Simulation summary

orthorhombic Ta-Mo-Ir compound Ta<sub>4</sub>Mo<sub>3</sub>Ir (Pmmm)
functional: DFT (PBEsol)
lowest optical phonon at the zone centre (negative if imaginary): 90.17 cm⁻¹